Calculated properties

* Ti₂TaFe (P4/mmm): PBEsol elastic Debye temperature θD 362.2 K
* V₃WCr (C2/m): PBEsol elastic Debye temperature θD 366.7 K
* BaCaAsP (P3m1): BEEF-vdW elastic Debye temperature θD 266.3 K
* Hf8Ti4Os3Ru (I4/mmm): SevenNet-l3i5 (machine-learned potential) elastic Debye temperature θD 178.1 K
* Ti₃W₅O₁₆ (P1): SevenNet-0 (machine-learned potential) (remark: doubtful: it relaxed to a cell whose proportions differ from the given one's by over 8%) elastic Debye temperature θD 365.0 K
* Ta₅Te₄ (I4/m): PBEsol elastic Debye temperature θD 221.2 K
* MgAg2GeSe4 (I-4): PBEsol elastic Debye temperature θD 192.0 K
* CoIrSb₂O₈ (P1̄): PET-OMat-S (machine-learned potential) elastic Debye temperature θD 449.0 K
* Ag2In4BiSbTe4 (C222): r²SCAN elastic Debye temperature θD 163.8 K
* Cd₅HgS₃Se₃ (Cm): PET-OMAD-S (machine-learned potential) elastic Debye temperature θD 182.4 K
* Ti₆NbBi (Amm2): r²SCAN elastic Debye temperature θD 304.5 K
* TaMo2MnRu2 (I4/mmm): MACE-MPA-0 (machine-learned potential) elastic Debye temperature θD 304.6 K
* silver aluminum telluride (P2₁/c): PET-OMat-S (machine-learned potential) elastic Debye temperature θD 175.3 K
* Pd3Al (P4/mbm): EAM (force field) (remark: doubtful) elastic Debye temperature θD 290.7 K
* CuBSTe (I2₁2₁2₁): r²SCAN elastic Debye temperature θD 370.5 K
* SrCuO₂ (Cmmm): r²SCAN elastic Debye temperature θD 497.1 K
* Tl₆Cd₂BiSb (Pm): SevenNet-0 (machine-learned potential) (remark: doubtful: it relaxed to a cell whose proportions differ from the given one's by over 8%) elastic Debye temperature θD 57.48 K
* Sc₂TeSe (P6̄m2): PBEsol elastic Debye temperature θD 335.1 K
* GaAl₄P₄As (Imm2): SevenNet-0 (machine-learned potential) elastic Debye temperature θD 404.5 K
* Sn₃Se₄ (C2/m): PBEsol elastic Debye temperature θD 170.7 K
* YPd2Au8 (C2/m): PBEsol elastic Debye temperature θD 186.8 K
* Pd₂Au₅Ag₂ (C2/m): PBEsol elastic Debye temperature θD 209.0 K
* NaAg₂PS₄ (I4̄2m): r²SCAN elastic Debye temperature θD 204.3 K
* SrCaCuSb (I-4m2): SevenNet-l3i5+D3(BJ) (machine-learned potential) elastic Debye temperature θD 177.2 K